First-principles data

According to HSE06 (relaxed in HSE06), H interstitial in low-density amorphous InGaZnO4 (4.75 g/cm³) (168-atom cell, configuration 8, Fermi energy at the conduction band edge, ½H2 reference) (remark: a learned potential made the glass; not checked against measurements; includes a lasting rearrangement of the glass) has a formation energy of a hydroxyl with two nearby trapped electrons at the most stable site in charge state -1 of -0.49 eV.
At the r2SCAN+rVV10 level, In_5 on the (101) face of α-cristobalite SiO2, single silanol number 4.9 OH/nm² (most stable flat-lying geometry) (remark: the flat form isn't level) shows a minimum In–In distance within the cluster of 2.83 Å, a nearest-neighbor distance to a surface O atom of 2.61 Å, a Q_Bader of the cluster of 0.29 e, a μ_spin(cluster), Hirshfeld of 0.9 Bohr magnetons and a cluster–substrate binding energy excluding the relaxation of the detached cluster (positive = bound) of 1.41 eV.